Within HSE06 ΔSCF on r²SCAN+rVV10 geometries, a surface N atom (bonded to 3 Si, and to Hf of the adsorbate; 1.4 Å below the adsorbate-free surface's top heavy atom) beside intact adsorbed HfI4 on amorphous Si3N4 bearing 4.3 NH2 groups and 4.3 NH groups per square nanometer (coverage 0.86 × 10¹⁴ cm⁻²) (remark: its lab check passed, but had no case like this; one small patch, and a learned potential made the glass; the surface is metastable, as it has a lower form; at best metastable, as a reacted form is lower) is found to have a N 1s core-electron binding energy (CEBE) from the adsorbate-free substrate's vacuum level on a scale anchored to one measured line of 402.15 eV and a binding energy offset of the nitrogen 1s photoemission peak from the substrate's own peak of 1.08 eV.
An N atom (in C6H6N; bonded to H and C, and to Si of the surface) of the adsorbed product of the step OH* + aniline → NHPh* + H2O on (101) surface of α-cristobalite SiO2 with a single-silanol density of 4.9 nm⁻² (coverage 0.61 × 10¹⁴ cm⁻²) was studied in r²SCAN ΔSCF on r²SCAN+rVV10 geometries (remark: its lab check passed, but had no case like this; the product may have lower forms), where its N 1s core-electron binding energy (CEBE) from the adsorbate-free substrate's vacuum level on a scale anchored to one measured line equals 404.35 eV.